Ba2TiMnSb4 (I-4m2) / AM05 (remark: doubtful) / magnetic moment per atom: 0.38 μB/atom
B3PSb2 (I-4m2) / PET-MAD-S 1.6 (machine-learned potential) / E_f: 0.16 eV atom⁻¹
GeSi7 (Pmm2), +4.5% shear strain between [100] and [010] / PET-OMAD-S (machine-learned potential) / ΔE vs. the undeformed cell: 4.606 meV/atom / shear stress component: 1.602 GPa
GaAlO3, freestanding sheet / GGA-PBE (remark: doubtful) / ionisation energy: 8.31 eV
rock-salt HfC (Fm-3m), -1.5% biaxial strain in the (110) plane / GGA-PBE / calculated bandgap: 0.00 eV
GeSiN2O (P2_1) / revPBE+D3(BJ)-ATM / effective mass of electrons: 0.43 m_e
CrTiCN (R3m), -1% biaxial strain in the (0001) plane / PET-OMat-S (machine-learned potential) (remark: not the ground state) / cell volume per atom: 9.3 Å³/atom
Sb3O7F (Cmmm), +1% biaxial strain in the (010) plane / GGA-PBE / cell parameter a: 6.572 Å / b: 10.95 Å / c-axis lattice parameter: 3.871 Å / density: 5.919 g/cm3 / mean NN distance: 1.994 Å / minimum distance from O to its nearest neighbors: 1.935 Å
rock-salt CsF (Fm-3m), +4.5% biaxial strain in the (001) plane / GGA-PBEsol / ΔE vs. the undeformed cell: 13.90 meV/atom / average in-plane stress (σxx + σyy)/2 (tensile > 0): 1.804 GPa
Pb4Al2TaNbO12 (I4/mmm) / GGA-PBE (remark: doubtful) / effective mass of electrons: 0.44 m_e
LiCd (Pm-3m) / GGA-PBEsol / density: 5.751 g/cm3 / mean NN distance: 2.818 Å / cell parameter a: 3.254 Å / average distance from the Cd site to its 8 nearest neighbors: 2.818 Å
Ga2AlBN4 (Cm), at 3 GPa / rVV10 / cell volume per atom: 12.0 Å³/atom
V2RuNiSi2 (R3m) / GGA-PBEsol / E_f: -0.11 eV atom⁻¹
Mn3SnN (R-3m), +1.6% biaxial strain in the (0001) plane / optB88-vdW / magnetic moment per atom: 0.00 μB/atom [experiment: unstrained Mn3SnN (perovskite, Pm-3m): saturation moment per atom = 0.396 μB (ferromagnetic, per Mn atom)]
Mn2Co4SnSb (R-3m) / PET-OMat-S (machine-learned potential) / lowest Γ-point phonon frequency excluding acoustic modes (imaginary reported as negative): 105.0 cm⁻¹
cubic perovskite RbGeI3 / GGA-PBE / calculated bandgap: 0.33 eV
CuPt-ordered Ga2PAs (R3m), +2% biaxial strain in the (0001) plane / GGA-PBEsol / ΔE vs. the undeformed cell: 8.636 meV/atom / average in-plane stress (σxx + σyy)/2 (tensile > 0): 3.265 GPa
Mo3W5N8 (C2/m) / MACE-MPA-0 (machine-learned potential) / cell volume per atom: 9.9 Å³/atom
NaAgAl2S4 (C2/m), at 1 GPa / GGA-PBEsol / cell volume per atom: 17.1 Å³/atom
ScZnAlO4 (R3m), -1% biaxial strain in the (0001) plane / HSE06 hybrid DFT / calculated bandgap: 5.10 eV
cubic perovskite KNiF3 (Pm-3m), +2.4% uniaxial strain along [110] / GGA-PBE / highest spin magnetic moment among all atomic sites: 1.541 μB / ΔE vs. the undeformed cell: 1.951 meV/atom / uniaxial stress σ (positive in tension): 2.098 GPa [experiment: unstrained KNiF3 (perovskite, Pm-3m): ordered moment = 1.9 μB (for Ni, neutron diffraction)]
Pb2SSe (R-3m) / r2SCAN meta-GGA / cell parameter a: 4.297 Å / c-axis lattice parameter: 21.05 Å / density: 7.778 g/cm3 / mean NN distance: 3.020 Å
Ga4Se3S (P3m1), +1% biaxial strain in the (0001) plane / HSEsol / calculated direct band gap: 1.432 eV
211 MAX phase Zr2CAl / r2SCAN meta-GGA / cell volume per atom: 17.4 Å³/atom
Al7N4P3 (R3m) / GGA-PBE (remark: doubtful: it includes the strain energy of another functional's geometry) / E_f: -0.80 eV atom⁻¹
BiNiO3 (P4mm) / GGA-PBEsol / D(E) averaged from about 0.2 eV below to about 0.2 eV above EF: 0.316 states/eV per atom
CdS (P6_3mc), at 1.5 GPa / DFT-LDA / calculated bandgap: 1.24 eV [experiment: CdS (sphalerite, F-43m) at ambient pressure: band gap = 2.42 eV (298 K)]
ScB5N6 (R32) / PET-MAD-S 1.6 (machine-learned potential) (remark: doubtful: it includes the strain energy of another functional's geometry) / E_f: -1.11 eV atom⁻¹
TaMo3CN (Cm), +0.75% biaxial strain in the (001) plane / GGA-PBEsol / D(E) averaged from about 0.2 eV below to about 0.2 eV above EF: 0.560 states/eV per atom / ΔE vs. the undeformed cell: 1.878 meV/atom / average in-plane stress (σxx + σyy)/2 (tensile > 0): 3.259 GPa
HgZn3Te4 (Cm) / MACE-MPA-0 (machine-learned potential) / bulk modulus K: 43 GPa
ZnAlPS (R3m) / GGA-PBEsol / density: 3.253 g/cm3 / mean NN distance: 2.315 Å / cell parameter a: 3.834 Å / c-axis lattice parameter: 18.69 Å / average distance from the Al site to its 4 nearest neighbors: 2.332 Å
HfWO5 (Pmn2_1), at 16 GPa / GGA-PBE / effective mass of electrons: 0.61 m_e